Formula	Symmetry	System	Functional	Ionization potential (IP) [eV]
monoclinic ordered Sn0.25Ge0.75	No. 12	(0 0 1) slab, hydrogen-terminated film, 14.3 Å thick	PBEsol	4.38
MgCdZnTe3	P63mc	(10-10) surface, 11.6 Å film	PBE	5.29